Computed values

r2SCAN+SOC run on Au2PtSc in P4/mmm finished: density of states within about 0.2 eV of the Fermi energy = 0.741 states/eV per atom
HSE06 run on Sc4SiTe3 in Pm-3m finished: density of states within about 0.2 eV of the Fermi energy = 0.294 states/eV per atom
PBEsol run on rock salt ScSe in Fm-3m, -3% biaxial strain in the (111) plane finished: density of states within about 0.2 eV of the Fermi energy = 0.556 states/eV per atom, average band velocity magnitude at E_F = 6.671 10⁵ m/s, energy difference ΔE with respect to the unstrained lattice = 11.88 meV atom⁻¹, mean biaxial stress (tension positive) = -3.171 GPa
r²SCAN run on WTi2Al3 in Amm2, +2.4% uniaxial strain along [001] finished: density of states within about 0.2 eV of the Fermi energy = 0.631 states/eV per atom, energy difference ΔE with respect to the unstrained lattice = 3.459 meV atom⁻¹, axial stress under uniaxial loading (tensile positive) = 3.020 GPa
PBEsol run on Ga5LaY4 in P4/mmm finished: density of states within about 0.2 eV of the Fermi energy = 0.423 states/eV per atom
SCAN run on AlB3Sb4 in R3m finished: density of states within about 0.2 eV of the Fermi energy = 0.091 states/eV per atom
HSE06 run on MoP in P-6m2, +3.6% shear strain between [11-20] and [0001] finished: density of states within about 0.2 eV of the Fermi energy = 0.288 states/eV per atom, average band velocity magnitude at E_F = 7.844 10⁵ m/s, energy difference ΔE with respect to the unstrained lattice = 10.97 meV atom⁻¹, shear stress = 6.913 GPa
WC run on As2Cu2Lu in P-3m1 finished: density of states within about 0.2 eV of the Fermi energy = 0.397 states/eV per atom
r²SCAN run on GaIn3P2Sb2 in Pm finished: density of states within about 0.2 eV of the Fermi energy = 0.071 states/eV per atom
PBEsol run on Cu3NaSe2 in R-3m finished: density of states within about 0.2 eV of the Fermi energy = 0.214 states/eV per atom
r2SCAN+rVV10 run on Pt3CuAl2 in P3m1 finished: density of states within about 0.2 eV of the Fermi energy = 0.405 states/eV per atom
r²SCAN run on Cr2Ti3 in I4/mmm finished: density of states within about 0.2 eV of the Fermi energy = 1.509 states/eV per atom
LAK run on GaPbBi2 in Fm-3m, on the lattice of GaSnBi2 (remark: doubtful) finished: density of states within about 0.2 eV of the Fermi energy = 0.678 states/eV per atom, average band velocity magnitude at E_F = 9.306 10⁵ m/s
r²SCAN run on Rh3Ta in I4/mmm finished: density of states within about 0.2 eV of the Fermi energy = 0.689 states/eV per atom, polycrystalline shear modulus in the Voigt-Reuss-Hill approximation = 149.1 GPa, modulus of elasticity (Hill average) = 380.2 GPa, C11 = 414.4 GPa, C12 = 220.9 GPa, C13 = 208.1 GPa
WC run on AgAuNi6 in P4/mmm, spins ferromagnetic finished: density of states within about 0.2 eV of the Fermi energy = 1.500 states/eV per atom, spin polarisation near the Fermi level = -76.84 %, maximum spin magnetic moment on a single atom = 0.559 μB
optB86b-vdW run on Ga5RhU in P4/mmm, +1.6% uniaxial strain along [100] finished: density of states within about 0.2 eV of the Fermi energy = 0.631 states/eV per atom
PBEsol run on InTe in Fm-3m, +1.2% uniaxial strain along [111] finished: density of states within about 0.2 eV of the Fermi energy = 0.455 states/eV per atom, average band velocity magnitude at E_F = 10.23 10⁵ m/s, energy difference ΔE with respect to the unstrained lattice = 0.456 meV atom⁻¹, axial stress under uniaxial loading (tensile positive) = 0.496 GPa
r2SCAN-L run on Co2IrW in Cmcm, +1.6% biaxial strain in the (010) plane finished: density of states within about 0.2 eV of the Fermi energy = 0.603 states/eV per atom, spin polarisation near the Fermi level = 10.78 %, maximum spin magnetic moment on a single atom = 0.688 μB
PBEsol run on CuIr2 in P2/m finished: density of states within about 0.2 eV of the Fermi energy = 1.166 states/eV per atom
optB86b-vdW run on Ag5Sn in Amm2 finished: density of states within about 0.2 eV of the Fermi energy = 0.286 states/eV per atom
WC run on Fe3Ta2Zr in P4/mmm finished: density of states within about 0.2 eV of the Fermi energy = 0.762 states/eV per atom, spin polarisation near the Fermi level = 62.00 %, maximum spin magnetic moment on a single atom = 0.936 μB
r2SCAN-L run on BiCuIn2 in R3m finished: density of states within about 0.2 eV of the Fermi energy = 0.444 states/eV per atom, average band velocity magnitude at E_F = 8.802 10⁵ m/s
AM05 run on La3PbTe4 in Cmmm finished: density of states within about 0.2 eV of the Fermi energy = 0.733 states/eV per atom
LDA run on CCuS2Sb2 in P3m1 finished: density of states within about 0.2 eV of the Fermi energy = 0.317 states/eV per atom